Calculated properties

| crystal | space group | system | theory | remark | result |
|---|---|---|---|---|---|
| PtPd2Al | I4/mcm | Ga incorporated on the Pt sublattice, 1 in 8 | PET-OMat-S (machine-learned potential) | - | substitution energy -0.47 eV |
| SrAu4CuGa2 | R-3m | Ag incorporated on the Cu sublattice, 1 in 4 | SOGGA | - | density of states within about 0.4 eV of the Fermi level 0.359 states/eV per atom |
| La2PtSe | P63/mmc | (11-20) surface, 6.2 Å film | DFT-r2SCAN | - | electron affinity 2.66 eV |
| SnGe4Si | I-4m2 | (100) facet, 8.2 Å film, hydrogen-capped | DFT-HSE06 | - | ionization energy 4.68 eV |
| Cu2SnGeO6 | Pmm2 | - | r2SCAN+D3(BJ) | - | density 5.798 g/cm³; mean distance to the nearest neighbour 1.882 Å; lattice constant a 3.077 Å; lattice constant b 7.778 Å; lattice constant c 4.959 Å; mean distance from Ge to its 4 nearest neighbours 1.782 Å |
| Sn2GeSi | P-3m1 | - | DFT-PBEsol | - | bulk modulus 52 GPa |
| Ca3Pt6B2Si | C2/m | neutral B interstitial, 36-atom cell | r2SCAN+SOC | - | density of states within about 0.4 eV of the Fermi level 0.314 states/eV per atom |
| SrAu2AgGe | - | thin film exposing the (010) face, about 9 Å thick ({100} on the underlying tetragonal axes), with Pb for the outermost Ge | DFT-HSE06 | - | density of states within about 0.2 eV of the Fermi level 0.418 states/eV per atom |
| CaZn4Al2 | I4/mmm | (101) facet, 8.2 Å film | vdW-DF3-opt2 | doubtful: it includes the strain energy of another functional's geometry | surface energy 0.92 J/m² |
| Y2Rh3Au | R-3m | In incorporated on the Au sublattice, 1 in 4 | DFT-r2SCAN | - | substitution energy 0.02 eV |
| W2SSeTe2 | P3m1 | P incorporated on the Se sublattice, 1 in 4 | SevenNet-l3i5 (machine-learned potential) | doubtful: it includes the strain energy of another functional's geometry | substitution energy 0.35 eV |
| Mg15Si | P-6m2 | neutral N in an interstitial position, 48-atom cell, Si-rich | DFT (LDA) | doubtful: it includes the strain energy of another functional's geometry | formation energy -2.27 eV |
| TiTaW2 | F-43m | (110) facet, 11.2 Å film | DFT-HSE06 | - | density of states within about 0.2 eV of the Fermi level 0.934 states/eV per atom |
| FeCo6Ga3 | P2_1/m | - | SevenNet-l3i5 (machine-learned potential) | - | shear modulus (Hill average) 57.01 GPa; Young's modulus (Hill average) 155.1 GPa; Poisson's ratio (Hill average) 0.360; longitudinal speed of sound in a polycrystal 5.474 km/s; transverse speed of sound in a polycrystal 2.558 km/s; elastic Debye temperature 376.7 K |
| La6IrO12 | R-3 | neutral missing O atom (next to 1 Ir), 38-atom cell | DFT-HSE06 | - | theoretical gap between filled and empty levels 1.606 eV; net spin moment of the cell 4 μB; largest spin moment on one atom 1.067 μB |
| MgTbNi | Cmcm | (001) facet, 3.9 Å film | DFT-PBEsol | - | magnetic moment 1.99 μB per atom |